α-MoSi2 (I4/mmm), (001) surface, 15.6 Å film by GGA-PBE => density of states within about 0.2 eV of the Fermi energy 0.246 states/eV per atom
Ti2NbN3 (P-3m1), (10-10) surface, 5.2 Å film by GGA-PBEsol => density of states within about 0.2 eV of the Fermi energy 0.613 states/eV per atom
CoNiAl2 (P4/mmm), (110) surface, 4.1 Å film by GGA-PBE => density of states within about 0.2 eV of the Fermi energy 0.796 states/eV per atom, maximum site-projected spin moment 0.000 μ_B
WMo intermetallic, thin (001)-oriented layer, about 9 Å thick ({110} on the underlying cubic axes), with Ta for the outermost Mo by GGA-PBEsol => density of states within about 0.2 eV of the Fermi energy 0.737 states/eV per atom
VMnB8 (vanadium manganese boride) (#10), (110) slab, 4.9 Å film by GGA-PBE (remark: doubtful) => density of states within about 0.2 eV of the Fermi energy 0.270 states/eV per atom
Ni3GeSi2 (#59), (001) slab, 14.3 Å film by PW91 => density of states within about 0.2 eV of the Fermi energy 0.242 states/eV per atom
WTaS2Te2 (#8), 2D form, 1 layer by rev-vdW-DF2 => density of states within about 0.2 eV of the Fermi energy 0.694 states/eV per atom
Cu2NiSn (Cmcm), (001) surface, 6.5 Å film by r²SCAN (remark: doubtful) => density of states within about 0.2 eV of the Fermi energy 0.578 states/eV per atom